Simulation summary

LaAuZn (P-6m2) by r²SCAN -> computed E_gap with SO coupling 0.00 eV
La4InTe2Se (P2/m, No. 10) by r2SCAN+rVV10 -> abs. cross section per particle volume (small sphere in water, 400–700 nm) 22 μm²/μm³, abs. cross section per particle volume (small sphere in water, 700–1350 nm) 11 μm²/μm³
Ni3AsS (Pmc2_1, No. 26) by r²SCAN -> ⟨q_Bader⟩(Ni) 0.28 e, ⟨q_Bader⟩(As) -0.20 e, ⟨q_Bader⟩(S) -0.63 e
Ti6AlSn (P-6m2, No. 187) by r²SCAN -> 3d-projected electron count per Ti site in the occupied bands 2.9, mean energy of the filled titanium 3d states measured from the Fermi level -1.35 eV, 3p-projected electron count per Al site in the occupied bands 2.7, mean energy of the filled aluminum 3p states measured from the Fermi level -2.42 eV, 5s-projected electron count per Sn site in the occupied bands 1.3, mean energy of the filled tin 5s states measured from the Fermi level -8.50 eV
ErCu(TeO3)2Cl (P2_1/c, No. 14) by r²SCAN -> conduction-band density-of-states effective mass 18 m_e, effective density of states for electrons at T = 300 K 1.9e+21 cm^-3, energy of the next same-spin conduction band above the lowest conduction band 0.00 eV, hole effective mass mh* 29 m_e, hole density-of-states effective mass 15 m_e, effective valence band density of states (300 K) 1.5e+21 cm^-3
C15 ZrV2 by r²SCAN -> intraband plasma frequency 3.29 eV, root-mean-square Fermi velocity 2.27 ×10⁵ m/s, figure of merit ρ0λ 11.1 ×10⁻¹⁶ Ω m²
Sc2NiPdGa4 (Amm2, No. 38) by r²SCAN -> 3d-projected electron count per Sc site in the occupied bands 1.8, mean energy of the filled scandium 3d states measured from the Fermi level -1.98 eV, 3d-projected electron count per Ni site in the occupied bands 8.9, mean energy of the filled nickel 3d states measured from the Fermi level -1.96 eV, 4d-projected electron count per Pd site in the occupied bands 9.2, mean energy of the filled palladium 4d states measured from the Fermi level -3.96 eV
Cs2KBi2Br9 (P-3m1, No. 164) by r2SCAN with spin–orbit coupling -> magnitude of the valence-band spin splitting 0.00 meV, spin-splitting parameter α of the valence band 0.00 eV Å, conduction-band spin splitting 0.00 meV, spin-splitting parameter α of the conduction band 0.00 eV Å
NaAuO (I4/mmm, No. 139) by r2SCAN with spin–orbit coupling -> magnitude of the valence-band spin splitting 0.00 meV, spin-splitting parameter α of the valence band 0.00 eV Å, conduction-band spin splitting 0.00 meV, spin-splitting parameter α of the conduction band 0.00 eV Å
In2SnS4 (Pnma) by r²SCAN -> hole eff. mass (b direction) 0.66 m_e, a-axis hole effective mass 1.1 m_e, hole effective mass along the c axis 1.8 m_e
CaSiSe3 (P21/c) by r2SCAN with spin–orbit coupling -> electronic band gap at the r2SCAN+SOC level 2.23 eV
LaNiCuZn2 (Imm2, No. 44) by r²SCAN -> colour parameter L* 84, CIE a* 2, b* 3, CIE 1976 a,b chroma 3